DFT results

According to EV93, a vanadium substitutional on silicon in N2 O1 Si2 (space group Cmc21) (1 of 16 replaced) has a net spin moment of the cell of 1.001 μB and a largest spin moment on one atom of 0.952 μB.